Simulation summary

r2SCAN run on InPd2Sm2 (P4/mbm, #127) finished: Pd–Pd nearest-neighbor distance = 2.79 Å, nearest-neighbour bond length d(Sm–Pd) = 2.88 Å, nearest-neighbour bond length d(Pd–In) = 3.06 Å
r2SCAN run on Mg3TiPt4 (P4/mmm) finished: ħω_p = 5.36 eV, root-mean-square Fermi velocity = 6.70 ×10⁵ m/s, product of resistivity and mean free path = 12.6 ×10⁻¹⁶ Ω m², lowest Drude plasma frequency = 4.73 eV, plasma frequency along the direction where it is highest = 6.43 eV, figure of merit ρλ along the optimal transport axis = 9.61 ×10⁻¹⁶ Ω m²
r2SCAN run on RuMgLa (P-62m, #189) finished: nearest-neighbour bond length d(Mg–Ru) = 2.75 Å, nearest-neighbour bond length d(La–Ru) = 3.05 Å
r2SCAN+rVV10 run on NpTm3Rb3S8 (R-3m, #166) finished: total mag. moment w/o 4f contribution = 3 μB per formula unit, magnetization excluding 4f moments = 0.084 T